DFT results

| crystal | space group | system | experiment | theory | remark | result |
|---|---|---|---|---|---|---|
| Ag2GeS3 | Cc | - | Ag2GeS3 (orthorhombic, Cmc21): density = 4.82 g/cm³ (experimental) | HSE06 | - | cell length a 6.810 Å; b 12.41 Å; c 6.654 Å; density 4.711 g/cm^3; mean nearest-neighbour distance 2.312 Å; β angle of the conventional unit cell 105.4 deg |
| ordered Sc2P0.5As0.5Bi | P2/m | P = 1.5 GPa | - | r2SCAN | - | cell length a 6.849 Å; b 3.950 Å; c 7.081 Å; density 6.443 g/cm^3; mean nearest-neighbour distance 2.763 Å; minimum first-shell coordination distance d_min of Sc 2.689 Å |
| Pb3HgSTe3 | R3m | - | - | r2SCAN0 | doubtful: this method may have relaxed the cell to another structure than the given one | calculated energy gap 1.34 eV |
| SrNbO3 | I4/mcm | - | - | PBEsol | - | DOS within ~0.2 eV of EF 0.262 states/eV per atom |
| TaZr2Se6 | P-3m1 | - | - | HISS+SOC | - | calculated energy gap 0.00 eV |
| ScLa2Zn3 | P4/mmm | - | - | PBEsol | - | DOS within ~0.2 eV of EF 0.976 states/eV per atom; Voigt–Reuss–Hill shear modulus 26.21 GPa; Hill-averaged Young's modulus 68.58 GPa; elastic modulus C11 74.04 GPa; elastic modulus C12 46.75 GPa; elastic modulus C13 53.34 GPa |
| Rb2BiSbO4 | C2 | - | - | SevenNet-0 (machine-learned potential) | - | speed of sound (shear waves, polycrystal) 1.541 km/s; θD from elastic constants 180.2 K |
| W5VN6 | P-6m2 | - | - | optB86b-vdW | - | formation energy from the elements -0.51 eV/atom |